First-principles data

zircon-type ZrSiO₄, missing oxygen atom, charge +1, spin 1/2, about Cs symmetry, nucleus: Zr with 8 O at 2.11 to 2.29 Å, 3.66 Å from the atom with the most spin
functional: hybrid DFT (HSE06)
remark: this charge is never the stable one; the isotropic part lacks core polarization
axial ⁹¹Zr hyperfine coupling b (A∥ = a + 2b): -2.19 MHz

baddeleyite (ZrO₂), ruthenium atom occupying a zirconium lattice site, charge +2, spin 1, about C1 symmetry, nucleus: Zr with 7 O at 2.04 to 2.27 Å, 3.45 Å from the atom with the most spin
functional: DD-PBE0 on HSE06 geometries
remark: hardly checked against measurements for such a metal; the ground state is unsure; the isotropic part lacks core polarization
axial ⁹¹Zr hyperfine coupling b (A∥ = a + 2b): -1.08 MHz

HfZrO₄ (Pc), platinum atom occupying a hafnium lattice site, polar orthorhombic phase, Hf and Zr in alternate (001) planes, charge -3, spin 1/2, about C1 symmetry, nucleus: Zr with 7 O at 2.02 to 2.33 Å and 1 Pt at 2.77 Å, 2.77 Å from the atom with the most spin
functional: r²SCAN on HSE06 geometries
remark: hardly checked against measurements for such a metal; this charge is never the stable one; the isotropic part lacks core polarization; in a test radical the isotropic part was over 25% off the all-electron value
axial ⁹¹Zr hyperfine coupling b (A∥ = a + 2b): -0.86 MHz

alpha-Al2O3 (R-3c), Y on Al's site next to Zr on Al's site, charge -1, spin 1, about C1 symmetry, nucleus: Zr with 6 O at 2.09 to 2.22 Å, part of the defect and with the most spin
functional: hybrid DFT (HSE06)
remark: hardly checked against measurements for such a metal; the orbital term is left out, and may be large; the isotropic part lacks core polarization
axial ⁹¹Zr hyperfine coupling b (A∥ = a + 2b): -11.6 MHz